Calculated properties

PBE predicts that rhombohedral perovskite LaAlO3 has a density of 6.349 g/cm³, a mean distance to the nearest neighbour of 2.038 Å, a lattice constant a of 5.418 Å, a lattice constant c of 13.20 Å and a mean distance from the La site to its 3 nearest neighbours of 2.496 Å. As measured, it has a density of 6.51 g/cm³ (rhombohedral perovskite) and a = 3.792 Å (pseudocubic, 298 K, pseudocubic cell). r²SCAN gives rock-salt RbI in Fm-3m a mean electron mass of 0.35 m_e. As measured, it has an electron mass of 0.72 m_e (polaron mass, low temperature, cyclotron resonance).